DFT results

Compound, Space group, Functional, Mean distance d_avg of the 4 nearest atoms from the Zn site [Å]
CdSe2Zn, "Cm, No. 8", PBEsol, 2.479